DFT results

Task: estimate the DFT-r2SCAN result for CoCuPt$_{2}$ in R3m, no. 160.
Answer: cell length a 2.680 Å, unit cell dimension c 26.29 Å, ρ 15.62 g/cm³, average nearest-neighbour interatomic distance 2.583 Å and shortest interatomic distance 2.530 Å

Task: estimate the DFT-PBEsol result for an In dopant on an Al site in cubic Laves phase terbium dialuminide (1/16 substitution).
Answer: cell length a 7.813 Å, ⟨d$_{NN}$⟩ (dopant site, 6-fold coordination) 2.820 Å and volume change per atom 1.462 %

Task: estimate the DFT-r2SCAN result for rock-salt tin monoselenide in Fm$\bar{3}$m, no. 225.
Answer: cell length a 6.003 Å
As measured, it has a = 6.02 Å (halite, 298 K).

Q: What does DFT-PBEsol give for Co substituting for Ta in TaTe4 in Cccm (1 in 8)?
A: The cell length a is 9.176 Å, the cell length b is 9.204 Å, the unit cell dimension c is 6.847 Å, the ⟨d$_{NN}$⟩ (dopant site, 8-fold coordination) is 2.747 Å and the volume change per atom is 0.677 %.

Task: estimate the DFT-r2SCAN result for CuGaY$_{2}$ in P4/mmm, no. 123.
Answer: cell length a 3.490 Å and unit cell dimension c 7.179 Å

Task: estimate the DFT-r2SCAN result for AlRu$_{3}$Ta$_{2}$ in P4/mmm, no. 123.
Answer: cell length a 3.113 Å, unit cell dimension c 9.231 Å, ρ 12.84 g/cm³, average nearest-neighbour interatomic distance 2.675 Å and shortest interatomic distance 2.655 Å

Task: estimate the DFT-r2SCAN result for Al$_{3}$CuTi$_{4}$ in P3m1, no. 156.
Answer: cell length a 2.876 Å and unit cell dimension c 17.94 Å

Q: What does DFT-r2SCAN give for Zr substituting for Hf in Hf2NbPd9 in P4/mmm (1 in 4)?
A: The cell length a is 3.967 Å, the unit cell dimension c is 11.95 Å, the ⟨d$_{NN}$⟩ (dopant site, 12-fold coordination) is 2.819 Å and the volume change per atom is 0.212 %.

Task: estimate the DFT-HSE06 result for AuCs$_{2}$CuSSe in P1, no. 1.
Answer: cell length a 5.447 Å, cell length b 5.443 Å, unit cell dimension c 8.174 Å, ρ 4.632 g/cm³, average nearest-neighbour interatomic distance 2.687 Å and average distance between S and its 2 nearest neighbours 2.250 Å

Task: estimate the DFT-r2SCAN result for an In dopant on an Al site (site 3 of 4) in Al$_{5}$Ni$_{2}$Ti in P2/m, no. 10 (1/20 substitution).
Answer: cell length a 4.615 Å, cell length b 5.613 Å, unit cell dimension c 4.626 Å, ⟨d$_{NN}$⟩ (dopant site, 12-fold coordination) 2.805 Å and volume change per atom 1.652 %

Task: estimate the DFT-r2SCAN result for Ge substituting for Pb in LiZrRhPb in F-43m (1 in 8).
Answer: cell length a 6.488 Å, ⟨d$_{NN}$⟩ (dopant site, 8-fold coordination) 2.712 Å and volume change per atom -1.628 %

Task: estimate the DFT-PBEsol result for UCuAs2 in P4/nmm.
Answer: cell length a 3.902 Å and unit cell dimension c 9.349 Å